compound  symmetry  case  functional  remark  result
TaN (tantalum nitride)  P-6m2  substrate-free layer, 1.3 nm thick, parallel to the (0001) plane, 9-atomic-layer slab, Ta termination on both surfaces, ordered F overlayer adsorbed on the upper one at a coverage of 6.7 atoms/nm², 300 K, current ∥ [1-100]  PBEsol + non-self-consistent spin-orbit coupling on rescaled r2SCAN geometries  not checked against measurements; a slightly lower magnetic state may exist  ballistic conductance per width (Fermi level shifted by -0.2 eV) 5.89 G₀/nm; ballistic conductance per width (Fermi level shifted by -0.1 eV) 5.33 G₀/nm; ballistic conductance per width (Fermi level shifted by +0.1 eV) 4.33 G₀/nm; ballistic conductance per width (Fermi level shifted by +0.2 eV) 3.69 G₀/nm
amorphous In-Ga-Zn oxide (In:Ga:Zn = 4:1:1)  -  O atom (of a hydroxyl; neighbours Zn at 2.10 Å (which has 4 O), In at 2.25 Å (5 O), In at 2.28 Å (6 O); H at 0.973 Å; 0.97 Å from the defect) at interstitial H (charge -1; as a hydroxyl; nearest metals Zn at 2.3 Å, In at 2.6 Å, In at 2.6 Å, Zn at 2.9 Å and In at 3.0 Å)  LAK ΔSCF on r2SCAN geometries  a learned potential made the glass; it may ionize in a larger cell; metals trap two of the electrons, and in HSE06 such forms are almost never as stable as charge +1; without the cell's charged background, about 0.2 eV higher per unit of positive charge  core-level O 1s binding-energy shift (relative to its element's mean in the defect-free film) 1.71 eV
Ir  Fm-3m  cleavage along a (111) plane doped with Fe at Ir sites, Γ_Fe = 3.91 nm⁻² (1 per 4 primitive 2D cells), cell charge q = 0, cleaved between atomic planes spaced by 2.22 Å  DFT-r2SCAN  -  largest atomic magnetic moment (at a rigid opening of 0.25 Å) 3.43 μB; largest atomic magnetic moment (at a rigid opening of 0.45 Å) 3.45 μB; largest atomic magnetic moment (at a rigid opening of 0.65 Å) 3.46 μB; largest atomic magnetic moment (at a rigid opening of 0.9 Å) 3.45 μB; largest atomic magnetic moment (at a rigid opening of 1.4 Å) 3.42 μB; largest atomic magnetic moment (at a rigid opening of 2.2 Å) 3.39 μB
hexagonal La2O3  P-3m1  Ca on La's site, with the pure elements as reservoirs  r2SCAN with HSE06 band edges  not checked against measurements  formation energy with Fermi level in mid gap 2.00 eV; most stable charge with Fermi level in mid gap -1 e
elementary step CHCC* → CHC* + C* on HfN(100) with mixed Hf/N termination  -  -  r2SCAN+rVV10//rev-vdW-DF2  the same calculation in rev-vdW-DF2 missed its lab check; the barrier may be too low, as DFT didn't follow the whole path; a much lower path may exist  activation barrier from the adsorbed reactant 2.06 eV
hydroxylated monoclinic HfO2(-111) with 2.3 terminal and 2.3 bridging OH/nm²  -  reaction O-AlMe(OiPr)* + H2O → O-Al(OH)(OiPr)* + CH4 (co-reactant's ligand exchange; following O-H* + AlMe2(OiPr) → O-AlMe(OiPr)* + CH4; the grafted Al is bonded to one O and one OH of the surface), 1.31 nm² simulation cell  transition-state theory on HSE06-D3(BJ)//r2SCAN+rVV10  r2SCAN+rVV10 missed its lab check on barriers; a higher saddle may lie on the way; the barrier may be largely the molecule's release from another site  log10 of the rate of crossing the barrier in s⁻¹ (from the gas at 1 Torr, per free site, 300 °C) -2.8; log10 of the rate of crossing the barrier in s⁻¹ (from the gas at 1 Torr, per free site, 400 °C) -2.2; log10 of the rate constant of crossing the barrier in s⁻¹ (from the adsorbed state, 100 °C) -10.6; log10 of the rate constant of crossing the barrier in s⁻¹ (from the adsorbed state, 200 °C) -5.7; log10 of the rate constant of crossing the barrier in s⁻¹ (from the adsorbed state, 300 °C) -2.5; log10 of the rate constant of crossing the barrier in s⁻¹ (from the adsorbed state, 400 °C) -0.3
MgO  Fm-3m  F on O's site next to interstitial H, charge 0, C3v symmetry  HSE06 at r2SCAN's lattice  -  mean distance from H to 3 Mg neighbours (for the defect's H) 1.765 Å; bond length F-H (at the defect) 1.887 Å
wurtzite AlN  P63mc  Sc on Al's site next to interstitial N, charge +2, spin 1/2, about Cs symmetry, nucleus: Al with 4 N at 1.83 to 1.93 Å, 1.93 Å from the atom with the most spin, mean of 2 alike  DFT-HSE06  the isotropic part lacks core polarization  principal ²⁷Al hyperfine value (smallest in size) 18.3 MHz; principal ²⁷Al hyperfine value (middle in size) 18.5 MHz; principal ²⁷Al hyperfine value (largest in size) 41.9 MHz
O vacancy near the monoclinic-ZrO2(001)/amorphous-SiO2 interface  -  5.9 Å into the monoclinic ZrO2 layer from interface 2, 3-fold coordinated by Zr  DFT-HSE06  one site in one model  net spin moment (charge state -2) 0.00 μB; shortest distance across the vacancy, Zr-Zr (charge state -2) 3.07 Å
OsAl intermetallic  Pm-3m  Ru in solid solution, Δμi ≤ 0 and vacancy E_f ≥ 0 as the only bounds on the rich limits, no limits from other compounds  PBEsol on r2SCAN geometries  the same calculation in r2SCAN missed its lab check; this route is in doubt  equilibrium activation energy of diffusion by Os vacancies, from its most stable site (Os-rich) 4.34 eV; equilibrium activation energy of diffusion by Al vacancies, from its most stable site (Os-rich) 7.84 eV; equilibrium activation energy of diffusion by Os vacancies, from its most stable site (Al-rich) 3.63 eV; equilibrium activation energy of diffusion by Al vacancies, from its most stable site (Al-rich) 9.96 eV
product complex of the vapor-phase ligand redistribution WBr5 + Al(C2H5)3 → W(C2H5)Br4 + Al(C2H5)2Br  -  doublet spin state  ωB97X-D3(BJ)  -  entropy at 298 K and 1 bar relative to the separated reactants -205.9 J/(mol K); W-H distance (additional bond between the two reactants) 2.31 Å; W-H Mayer bond order (additional bond between the two reactants) 0.14; Br-Al distance (additional bond between the two reactants) 2.46 Å; Br-Al Mayer bond order (additional bond between the two reactants) 0.59; total Hirshfeld charge on the first reactant's atoms 0.02 e
α-cristobalite SiO2(101) surface with 4.9 single silanols/nm²  -  etch step (*O)3SiF + HCl(g) + NH3(g) → (*O)2SiClF + *OH + NH3(g) (HCl breaking the Si-O back bond, with NH3 as the proton's relay), lateral cell size: 1.63 nm²  HSE06-D3(BJ)//r2SCAN+rVV10  not checked against measurements; a proton is already shared or passed in the adsorbed state  co-adsorption energy of both molecules before reaction (negative if bound) -1.98 eV
Si3Ge in the P-4m2 structure with 1.56% substitution of Ge by N (1.9×10²⁰ cm⁻³)  -  ordered alloy, charge-neutral dopants repeated periodically, cell at the pristine-host r2SCAN lattice, dopant site symmetry m (Cs), spin-orbit omitted  DFT-r2SCAN  not checked against measurements; another form is close in energy, and other methods may prefer it  shift on doping of the lowest level into which the conduction band edge splits (minority spin) -0.053 eV; spectral weight of the lowest level into which the conduction band edge splits (minority spin) 77 %; shift on doping of the second-lowest level into which the conduction band edge splits (minority spin) 0.180 eV; spectral weight of the second-lowest level into which the conduction band edge splits (minority spin) 19 %
Cu2Al3 intermetallic  P-3m1  N_{i}, forcing a single Cu atom off its regular site  RPBE + defect scattering theory  not checked against measurements; less reliable, as a host atom has left its site  residual resistivity in the dilute limit (averaged over directions) 26.3 μΩ cm per at.%
near-interface oxygen vacancy in a-HfO2/a-InGaZnO4  -  6.7 Å into the amorphous InGaZnO4 from interface 2, total charge +1, reaction: H in the O vacancy → the vacancy + H on a nearby anion  DFT-HSE06  one path at one site in one model; a route with other bond changes is lower; not checked against measurements  forward barrier 1.54 eV; reverse barrier 0.91 eV
h-BN  P63/mmc  Si on B's site next to a vacancy of B, at the measured lattice, charge -1, spin 1/2, about C1 symmetry, nucleus: B with 3 N at 1.39 to 1.47 Å, 3.89 Å from the atom with the most spin  r2SCAN on HSE06 geometries  -  quadrupole coupling eQVzz/h of ¹¹B 3.49 MHz; net spin on the atom (in its Voronoi cell) 0.011 electrons
zinc-blende SiC  -  Sc_{Si}, 3C polytype, charge 0, spin 1/2, about C3v symmetry, nucleus: C with 3 Si at 1.87 Å and 1 Sc at 2.17 Å, with the most spin  DFT-HSE06  -  isotropic ¹³C hyperfine coupling a 58.5 MHz; axial ¹³C hyperfine coupling b (A∥ = a + 2b) 54.9 MHz; net spin on the atom (in its Voronoi cell) 0.575 electrons; net s spin on the atom (in its PAW sphere) 0.019 electrons; net p spin on the atom (in its PAW sphere) 0.310 electrons
gaseous Ti(NH2)3  -  name: triamidotitanium  binary-encounter-Bethe (BEB) theory on G0W0 levels//ωB97X-D3(BJ)  not checked against measurements  peak total electron-impact ionization cross section 13.3 Å²; electron energy at the peak of the ionization cross section 76 eV
gas-phase abstraction Co(EtCp)2 + OH → Co(cyclo[C(CHCH3)CHCHCHCH])(EtCp) + H2O  -  -  ωB97X-D3(BJ)  -  activation entropy at 298 K and 1 bar (from separated reactants, triplet path) -131.2 J/(mol K); zero-point contribution to the activation enthalpy (from separated reactants, triplet path) -5.2 kJ/mol
PtAl2 intermetallic  Fm-3m  substrate-free layer, 2.29 nm thick, parallel to the (110) plane, 11-layer slab at 300 K, current in the [1-10] direction, from site projections within atomic spheres  DFT-r2SCAN  -  share of the ballistic conductance (layer 1 from the top, Al/Pt) 8.9 %; share of the ballistic conductance (layer 2 from the top, Al/Pt) 8.9 %; share of the ballistic conductance (layer 3 from the top, Al/Pt) 8.7 %; share of the ballistic conductance (layer 4 from the top, Al/Pt) 9.2 %; share of the ballistic conductance (layer 5 from the top, Al/Pt) 9.6 %; share of the ballistic conductance (layer 6 from the top, Al/Pt) 9.6 %
gaseous GaCl2(OtBu)  -  name: (tert-butoxo)dichlorogallium  binary-encounter-Bethe (BEB) theory on G0W0 levels//ωB97X-D3(BJ)  not checked against measurements  electron energy at the peak of the ionization cross section 76 eV
dissociation of adsorbed AlH(CH3)2 into adsorbed AlH(CH3) and CH3 on the Al/Ni-terminated NiAl(110) surface bearing 1.2 N,N'-diisopropylacetamidinate (iPr-amd) per nm²  -  1.64 nm² cell, iPr-amd: N,N'-diisopropylacetamidinate  rev-vdW-DF2  this method missed its lab check on clean surfaces' barriers; the clean surface's cell may differ in width  energy of the transition state less that on the clean surface, both relative to the gas 0.12 eV
amorphous gallium zinc oxide (2:1 Ga:Zn) with one O replaced by N  -  O site, pre-substitution d(O–Ga) = 1.94 Å, d(O–Zn) = 1.97 and 1.98 Å, d(O–Ga) = 2.13 Å, EF at Ec, μ taken as ½E(N2) and ½E(O2)  HISS  a learned potential made the glass; not checked against measurements, and a related check on crystals missed; one site in one model; includes a lasting rearrangement of the glass  formation energy (charge +1) 6.80 eV
adsorbed O2 on Ru(10-15) bearing 1.2 preadsorbed 2,4-dimethylpentadienyl (dmpd) groups per nm²  -  1.69 nm² cell, dmpd: 2,4-dimethylpentadienyl  r2SCAN+rVV10//rev-vdW-DF2  the same calculation in rev-vdW-DF2 missed its lab check on clean surfaces; an adsorbed state may be short-lived; it may split as it lands  adsorption energy (negative if bound) -2.81 eV
alpha-Al2O3  R-3c  W_{Al}, total magnetization (μB): 0 for q = -3, 1 for q = -4  DFT-HSE06  one charge is never the lowest (negative U); an unsure charge correction; other motions may carry the capture; one vibration describes it poorly; a lower state was found; from an extrapolated curve; such barriers missed their lab check, and real ones can be far lower  Marcus capture barrier (hole capture at charge -4) 2.32 eV
a-InGaZnO (In:Ga:Zn = 1:4:1)  -  O atom (neighbours Ga at 1.85 Å (which has 3 O), Zn at 1.95 Å (4 O), In at 2.06 Å (6 O); 3.23 Å from the defect) at an O vacancy (charge 0; the missing O was bonded to 3 Ga; nearest metals Ga at 1.4 Å, Ga at 1.6 Å, Ga at 2.1 Å, Ga at 2.8 Å and Ga at 3.4 Å), 1 eV smearing, energy calibration from the experimental ZnO peak position  r2SCAN with a full core hole  such values missed their lab check; a learned potential made the glass  onset of the O K-edge absorption (where the cross-section reaches 0.25 Mb) 531.75 eV; centroid of the O K-edge absorption (over 528 to 548 eV) 538.87 eV; peak energy of the O K-edge absorption (1st of 3 peaks) 535.9 eV; peak energy of the O K-edge absorption (2nd of 3 peaks) 539.2 eV; peak energy of the O K-edge absorption (3rd of 3 peaks) 544.5 eV
(2×1)-reconstructed Ge(100) surface with one Ge–OH and one Ge–H per dimer, all Ge–OH on the same side of the row  -  C atom (in C6H18N3Zr; bonded to 3 H and N; one of 6 alike) of the adsorbed product of the step O-H* + Zr(NMe2)4 → O-Zr(NMe2)3* + HNMe2, areal coverage of 0.78 per square nanometer  r2SCAN ΔSCF on r2SCAN+rVV10 geometries  its lab check passed, but had no case like this; the product may have lower forms  core-level C 1s binding energy (from the vacuum level of the adsorbate-free surface, calibrated to one measured line) 290.36 eV
amorphous ternary oxide containing indium and zinc in a mole ratio of 1 to 3  -  Zn atom (bonded to 4 O; 2.44 Å from the defect) at two interstitial H from a split H2 (charge 0; as one H on metal and a hydroxyl; the metals nearest to either H are Zn at 1.6 Å, Zn at 2.3 Å, Zn at 2.4 Å, Zn at 2.4 Å and Zn at 2.6 Å)  DFT-r2SCAN  such values missed their lab check; a learned potential made the glass  quadrupole coupling C_Q of ⁶⁷Zn -13.9 MHz; field-gradient asymmetry η 0.61
bixbyite Y2O3  -  Ge_{Y}–H_{i}, charge -1, spin 1/2, on the Y site with 6 O at a mean 2.28 Å, about C1 symmetry, nucleus: O with 3 Y at 2.19 to 2.21 Å, 3.01 Å from the atom with the most spin  PBEsol on HSE06 geometries  this charge is never the stable one  isotropic ¹⁷O hyperfine coupling a -6.92 MHz; axial ¹⁷O hyperfine coupling b (A∥ = a + 2b) -2.40 MHz; quadrupole coupling eQVzz/h of ¹⁷O -0.62 MHz; net spin on the atom (in its Voronoi cell) 0.018 electrons
amorphous In-Ga-Zn oxide (In:Ga:Zn = 3:2:1)  -  In atom (with a share of the trapped electrons; neighbours O at 2.12, 2.18, 2.26 and 2.45 Å; nearest metal Ga at 3.10 Å; 1.76 Å from the defect) at an O vacancy (charge 0; the missing O was bonded to 2 In and 1 Ga; nearest metals In at 1.5 Å, In at 1.8 Å, Ga at 2.2 Å, In at 3.6 Å and Ga at 3.7 Å)  DFT-r2SCAN  such values missed their lab check, which had only other elements; a learned potential made the glass; the structure isn't a minimum in HSE06  quadrupole coupling C_Q of ¹¹⁵In 224 MHz; field-gradient asymmetry η 0.33
a single Zr adatom on Pd(100)  -  -  RPBE  the same calculation in r2SCAN+rVV10 missed its lab check on metal adatoms; the program warned about an electronic state; the slab's magnetism may be an artefact  adsorption energy from the free atom (negative if bound) -7.428 eV
I-adsorbed Rh(111) (θ = 4.0 I/nm², initially adsorbate-free surface)  -  in-plane supercell area: 0.75 nm2  r2SCAN+rVV10  r2SCAN+rVV10's magnetism here may be an artefact  number of broken back bonds in the cell 0